Compound, Symmetry, Case, Theory, Remark, Result
MnFe5, "P63mc, No. 186", (11-20) surface plane, r2SCAN, -, surface formation energy 1.92 J/m^2
CaGe2Bi2, Pbcm, -, r2SCAN, -, D_calc 7.15 g/cm3; energy above the convex hull of competing phases 131 meV/atom; cohesive energy 3.13 eV/atom; total density of states (TDOS) at EF 0.20 per eV per atom
SrCo4Al2Ge2, P4/mmm, -, r2SCAN, -, ΔHf -0.35 eV/atom
ScVAsSe2, "P2/c, No. 13", -, r²SCAN+rVV10, -, ΔHf -1.16 eV/atom
InVO3, "I212121, No. 24", -, r²SCAN+U, -, cell volume per atom 11.8 Å³/atom
Rb6Ti7Te14, "P-3, No. 147", -, r2SCAN, -, K0 30 GPa
Mn3Ir4Ge, R-3m, (10-11) surface, r2SCAN, -, surface formation energy 1.67 J/m^2
HfSn2O6, "Pmn21, No. 31", -, r²SCAN+rVV10, -, D_calc 7.76 g/cm3; energy above the convex hull of competing phases 19 meV/atom; cohesive energy 5.98 eV/atom
PtAu2ZrO5, P4mm, -, r2SCAN, -, D_calc 8.89 g/cm3; energy above the convex hull of competing phases 358 meV/atom; cohesive energy 4.73 eV/atom; total density of states (TDOS) at EF 0.19 per eV per atom
CuCo3O4, "R-3m, No. 166", -, r²SCAN+U, -, ΔHf -1.07 eV/atom
NaInGeAs, "R-3m, No. 166", -, r²SCAN+rVV10, -, cell volume per atom 25.1 Å³/atom
HgVTe2, "P63/mmc, No. 194", "j: 0.3, double counting: fixed, bands: r2scan, kelvin: 600", r²SCAN+DMFT at 600 K with J = 0.3 eV and a fixed double counting, -, "percentage of magnetic-ion-derived states at the poorer edge of the DMFT gap Eg, reported as 0 if Eg is zero or set by a wide band 0.00 %"
Sr3Mn2Sb2Te2, R-3m, -, r²SCAN+rVV10, -, ΔHf -1.27 eV/atom
Y2Mn2O5, "Cmcm, No. 63", -, r²SCAN+U, -, cell volume per atom 12.6 Å³/atom
Cu4O4TeS, "P4/mmm, No. 123", -, r²SCAN+rVV10, -, ΔHf -0.48 eV/atom
Cs8In11I, R-3c, -, r²SCAN+rVV10, -, cell volume per atom 43.8 Å³/atom
La3Sn, "Pnma, No. 62", NSP calculation, r2SCAN, -, calculated bandgap 0.00 eV
Cu3VS3, P1, -, r²SCAN+rVV10, the magnetic order is undecided, net magnetic moment μ 0.00 μ_B/atom
monoclinic vanadium trioxide, -, -, r²SCAN+U, not an altermagnet, current spin polarization P (maximized over direction) 0.00 %; largest altermagnetic band splitting 0.00 eV; mean altermagnetic spin-splitting energy ⟨ΔE⟩ 0.000 eV
MnAl2Sn, "P1, No. 1", -, r2SCAN, -, ΔHf -0.15 eV/atom
Bi3RhZrIr3O14, "R-3m, No. 166", (20-25) surface plane, PBEsol, -, surface formation energy 1.28 J/m^2
Al4Ge3, "R-3m, No. 166", -, r2SCAN, -, cell volume per atom 21.8 Å³/atom
Ca2TiVN4, "P21/m, No. 11", "double counting: fixed, bands: pbesol, kelvin: 600", PBEsol+DMFT at 600 K with a fixed double counting, -, "percentage of magnetic-ion-derived states at the poorer edge of the DMFT gap Eg, reported as 0 if Eg is zero or set by a wide band 0.00 %"
Ag2SeO2, "R-3m, No. 166", -, r2SCAN, -, D_calc 5.86 g/cm3; energy above the convex hull of competing phases 34 meV/atom; cohesive energy 3.23 eV/atom